Simulation summary

| formula | symmetry | system | theory | remark | result |
|---|---|---|---|---|---|
| Ni7Zn | Fm-3m | substitutional Co on the Ni site (next to 12 Ni), 1 out of 28 | GGA-PBEsol | - | D(E) averaged from about 0.4 eV below to about 0.4 eV above EF 1.264 states/eV per atom; spin polarization near EF -44.93 %; M_tot per cell 14.23 μB; largest local spin magnetic moment μ_spin 1.684 μB |
| Sb2Te5 | C2/m | two-dimensional structure, 3 layers thick | optB86b-vdW | - | electron affinity χ 4.61 eV |
| Sr2Sc2O5 | C2/m | - | GGA-PBEsol | - | calculated lowest direct bandgap 3.813 eV |
| EuRh2Ge2 | I4/mmm | (100) surface, 6.2 Å film | r²SCAN | - | magnetic moment per atom 1.36 μ_B/atom |
| Sr2NiCuAs2 | P-6m2 | neutral Cu on the As site (next to 3 Ni), 24-atom simulation cell, with respect to the elemental phases | GGA-PBEsol | doubtful | energy of formation 3.07 eV |
| La2Pt3InSi4 | C222 | As substituting for Si (site 3 of 3), 1 in 12 | GGA-PBEsol | - | D(E) averaged from about 0.4 eV below to about 0.4 eV above EF 0.302 states/eV per atom |
| pyrite-type SnO2 | Pa-3 | Y substituting for Sn, 1 in 8 | LDA | doubtful: it includes the strain energy of another functional's geometry | energy of substitution -3.03 eV |
| Bi2S3O12 | C2/c | - | HISS | - | calculated max. energy gap near EF 6.982 eV; calculated highest occupied to lowest unoccupied eigenvalue gap 6.982 eV |